Simulation summary

| formula | case | functional | remark | result |
|---|---|---|---|---|
| polar orthorhombic HfO2 (space group 29) with cation-site Ca at 6.25% and compensating O vacancies on 3.12% of the O sublattice | film orientation (001), +2% biaxial strain, Hf30Ca2O62 simulation cell, one quasi-random structure | r2SCAN+rVV10 | - | average transverse effective charge Z*_T of Ca 2.53 e; average transverse effective charge Z*_T of Hf 5.13 e; average transverse effective charge Z*_T of O -2.56 e |
| Ca-doped, O-deficient tetragonal ZrO2 (P42/nmc) with Ca on 6.25% of cation sites and compensating vacancies on 3.12% of O sites | σ = 0, single SQS configuration, Zr30Ca2O62 | r2SCAN+rVV10 | the cell is held, and may deform if free | average transverse effective charge Z*_T of Ca 2.52 e; average transverse effective charge Z*_T of Zr 5.39 e; average transverse effective charge Z*_T of O -2.69 e |
| Ca-doped, O-deficient tetragonal ZrO2 (P42/nmc) with Ca on 3.12% of cation sites and compensating vacancies on 1.56% of O sites | polar-phase (001) in-plane lattice, ε_∥ = 0%, this phase in its lowest-energy epitaxial orientation, single quasirandom Zr31CaO63 supercell | r2SCAN+rVV10 | - | average transverse effective charge Z*_T of Ca 2.54 e; average transverse effective charge Z*_T of Zr 5.40 e; average transverse effective charge Z*_T of O -2.70 e |
| polar orthorhombic Hf0.5Zr0.5O2 (space group 29) with cation-site Ca at 9.38% and compensating O vacancies on 4.69% of the O sublattice | σ = 0, single SQS configuration, Zr15Hf14Ca3O61 | r2SCAN+rVV10 | a more distorted form of the stress-free polar phase is lower | average transverse effective charge Z*_T of Ca 2.51 e; average transverse effective charge Z*_T of Hf 5.14 e; average transverse effective charge Z*_T of Zr 5.27 e; average transverse effective charge Z*_T of O -2.60 e |
| polar orthorhombic (Pca21) HfO2 with Ca on 3.12% of the cation sites and compensating vacancies on 1.56% of the O sites | (111) film at +3% biaxial strain, one quasi-random Hf31CaO63 cell | r2SCAN+rVV10 | - | average transverse effective charge Z*_T of Ca 2.52 e; average transverse effective charge Z*_T of Hf 5.17 e; average transverse effective charge Z*_T of O -2.58 e |
| P42/nmc-phase ZrO2 with 3.12% Ca cation substitution, charge-compensated by vacancies on 1.56% of O sites, plus uncompensated vacancies on another 1.56% of O sites | σ = 0, single SQS configuration, Zr31CaO62 | r2SCAN+rVV10 | - | average transverse effective charge Z*_T of Ca 2.54 e; average transverse effective charge Z*_T of Zr 5.37 e; average transverse effective charge Z*_T of O -2.73 e |
| polar orthorhombic Hf0.5Zr0.5O2 (space group 29) with cation-site Ca at 6.25% and compensating O vacancies on 3.12% of the O sublattice | σ = 0, single SQS configuration, Hf15Zr15Ca2O62 | r2SCAN+rVV10 | - | average transverse effective charge Z*_T of Ca 2.54 e; average transverse effective charge Z*_T of Hf 5.18 e; average transverse effective charge Z*_T of Zr 5.27 e; average transverse effective charge Z*_T of O -2.61 e |
| polar orthorhombic Hf0.5Zr0.5O2 (space group 29) with cation-site Ca at 3.12% and compensating O vacancies on 1.56% of the O sublattice | film orientation (111), +1% biaxial strain, Zr16Hf15CaO63 simulation cell, one quasi-random structure | r2SCAN+rVV10 | - | average transverse effective charge Z*_T of Ca 2.53 e; average transverse effective charge Z*_T of Hf 5.22 e; average transverse effective charge Z*_T of Zr 5.30 e; average transverse effective charge Z*_T of O -2.63 e |
| polar orthorhombic Hf0.5Zr0.5O2 (space group 29) with cation-site Ca at 6.25% and compensating O vacancies on 3.12% of the O sublattice | film orientation (001), -2% biaxial strain, Hf15Zr15Ca2O62 simulation cell, one quasi-random structure | r2SCAN+rVV10 | - | average transverse effective charge Z*_T of Ca 2.56 e; average transverse effective charge Z*_T of Hf 5.18 e; average transverse effective charge Z*_T of Zr 5.28 e; average transverse effective charge Z*_T of O -2.61 e |
| tetragonal (P42/nmc) HfO2 with Ca on 9.38% of the cation sites and compensating vacancies on 4.69% of the O sites | stress-free, one quasi-random Hf29Ca3O61 cell | r2SCAN+rVV10 | the tetragonal cell is distorted, and is tetragonal only on average; the cell is held, and may deform if free; nearer to cubic than to tetragonal | average transverse effective charge Z*_T of Ca 2.53 e; average transverse effective charge Z*_T of Hf 5.16 e; average transverse effective charge Z*_T of O -2.58 e |
| Ca,Mo-codoped polar orthorhombic ZrO2 (Pca2₁) with 3.12% Ca and 3.12% Mo on the cation sites | σ = 0, single SQS configuration, Zr30CaMoO64 | r2SCAN+rVV10 | - | average transverse effective charge Z*_T of Ca 2.60 e; average transverse effective charge Z*_T of Zr 5.39 e; average transverse effective charge Z*_T of Mo 6.47 e; average transverse effective charge Z*_T of O -2.67 e |
| tetragonal (P42/nmc) HfO2 with Ca on 3.12% of the cation sites and compensating vacancies on 1.56% of the O sites | stress-free, one quasi-random Hf31CaO63 cell | r2SCAN+rVV10 | - | average transverse effective charge Z*_T of Ca 2.54 e; average transverse effective charge Z*_T of Hf 5.24 e; average transverse effective charge Z*_T of O -2.62 e |